First-principles data

Q: What does RPBE on rescaled r2SCAN geometries give for B at a vacancy trap on the Si sublattice of RhSi (Pnma) (B with 6 Rh and 2 Si neighbors) (remark: not checked against measurements)?
A: The ZPE-uncorrected E_bind(B_i–vacancy) with attraction taken as positive is 2.18 eV and the Eb(B–vacancy) for interstitial B (positive = bound, incl. r²SCAN ZPE) is 2.21 eV.